Simulation summary

Formula  System  Functional  Remark  Mean internuclear distance r of the bonds taking part in the stretch [Å]
Q³ α-cristobalite SiO₂(101) surface (4.9 SiOH nm⁻²)  band of the Mo-O stretch of OH bonded to Mo (mixed with the motion of the slab's own bonds; one mode per cell) at the reacting site after the step O-MoCl3(OH)* + H2O → O-MoCl2(OH)2* + HCl (earlier: MoCl5 binds at O-H and loses Cl as HCl, then H2O replaces the grafted group's Cl with OH, releasing HCl), 1.6 nm² surface cell  GGA-PBEsol  the product may have lower forms  1.875